Calculated properties

IrPdSi2 (space group No. 26)
functional: DFT (LDA)
electronic DOS in a window of about ±0.2 eV centered on the Fermi energy: 0.220 states/eV per atom

Al5InP6 (space group No. 25)
functional: DFT-PBEsol
v_L (polycrystal): 7.036 km s⁻¹
transverse wave speed c_T in a polycrystalline solid: 3.894 km s⁻¹
elastic Debye temperature θ_D: 466.8 K

Ag2CuSn (space group No. 25), -1% uniaxial strain along [001]
functional: DFT (LDA)
calculated bandgap energy: 0.00 eV

MnTa (space group Cmmm)
functional: DFT-r2SCAN
magnetic moment per atom: 0.49 μ_B/atom

Co2CrFeN4 (space group No. 8), -0.5% biaxial strain in the (001) plane
functional: MACE-MPA-0 (machine-learned potential)
strain energy: 0.235 meV per atom
half-trace of the in-plane stress tensor (compression negative): -0.756 GPa

NiRhRu (space group No. 107)
functional: PET-OMat-S (machine-learned potential)
incompressibility: 241 GPa

B4Cd3Mn3O12 (space group No. 146)
functional: DFT-r2SCAN
magnetic moment per atom: 0.23 μ_B/atom

IrNiRu2 (space group No. 10), at 5 GPa
functional: DFT-PBE
mean atomic volume: 13.1 Å³/atom